optB88-vdW//rev-vdW-DF2 gives SiH3SiHSiH3 adsorbed on Si-terminated C54-TiSi2(111) precovered with 3.7 N(CH3)2 per nm² (1.36 nm² cell) (remark: the same calculation in rev-vdW-DF2 missed its lab check on clean surfaces; the surface itself rearranges; the layer rearranges into a higher form than its reference, and a lower one may exist) a formation energy w.r.t. SiH4(g) + H2(g) of 0.07 eV and an E_ads − E_ads(clean surface), positive if weaker of 0.77 eV.

LAK on r2SCAN geometries gives a Ga atom (bonded to 5 O; 3.42 Å from the defect) at an O vacancy holding one H (charge -1; as H on metal; the missing O was bonded to 3 Ga; nearest metals Ga at 1.7 Å, Ga at 1.8 Å, Ga at 2.2 Å, In at 3.2 Å and Ga at 3.4 Å) in amorphous In-Ga-O with In:Ga = 1:5 (remark: such values missed their lab check; a learned potential made the glass; metals trap two of the electrons, and in HSE06 such forms are almost never as stable as charge +1) a ⁷¹Ga C_Q of -18.6 MHz.

PBE0-D3(BJ)/SMD//B3LYP-D4 gives the aqueous cleavage of the Sn-O bond of SnF3-OSi(OH)3 (a cluster model of a silicate of Sn) by H3PO4 (3 further explicit waters, etchant at 1 mol/L, a path on which the metal first binds the new group) (remark: this method missed its lab check; the change with temperature is unreliable; the metal has fewer neighbors than in many solids, so may react far more easily than its film; the metal may hold too few waters; ωB97M-V's barriers on metals are below measured ones; forms with a further bridge, which can be much lower, were left out) a log10 of the per-bond transition state theory rate in s⁻¹ at 80 °C in 1 M etchant of 2.9 and a log10 of the per-bond transition state theory rate in s⁻¹ at 160 °C in 1 M etchant of 4.7.

r2SCAN+rVV10 predicts that layered hexagonal (held flat) GaN with Sr on 8.33% of the cation sites and Ge on 8.33% of the cation sites (stress-free, one quasi-random Ga40Sr4Ge4N48 cell) (remark: not checked against measurements) has a lattice parameter a of 3.394 Å and a unit-cell parameter c of 4.670 Å.

optB86b-vdW predicts that a HfSSe (Se-Hf-S from the bottom) on SnS2 bilayer with both layers on AbC sites (sites lettered from the bottom, anions in capitals, strained to a common lattice) (remark: not checked against measurements) has a theoretical bandgap energy of 0.5 eV.

r2SCAN+rVV10 gives W_3 on clean rutile TiO2(110) (lowest form found, unreacted with the surface) (remark: this method missed its lab check; rests on an intact structure that is metastable against reacting with the surface; depends on the slab's thickness) an E_b/n relative to isolated adatoms (positive = attractive) of 1.16 eV, a dissociation energy for loss of one atom as an isolated adatom of 1.79 eV, an energy per metal atom referenced to the bulk phase of the metal of 3.27 eV and a cluster binding energy per atom with respect to atoms in vacuum (> 0 if bound) of 5.08 eV.

DFT (r2SCAN) gives Be-doped Ge (Fd-3m, 3.4×10²⁰ cm⁻³, 0.781 at.% substitutional Be) (periodic array of neutral dopants, at the undoped r2SCAN lattice) (remark: not checked against measurements) a theoretical band gap change due to dopant-induced lattice strain alone of 0.013 eV.

transition-state theory on HSE06-D3(BJ)//r2SCAN+rVV10 gives the reaction CH3* + H* → CH4(g) (recombinative desorption) at two bonded surface atoms (In-CH3 and As-H) on otherwise uncovered (110) surface of InAs (1.57 nm² cell) (remark: r2SCAN+rVV10 missed its lab check on barriers) a base-10 logarithm of the barrier-crossing rate constant in s⁻¹ at 400 °C of 1.3, a base-10 logarithm of the barrier-crossing rate constant in s⁻¹ at 550 °C of 3.4 and a base-10 logarithm of the barrier-crossing rate constant in s⁻¹ at 700 °C of 4.9.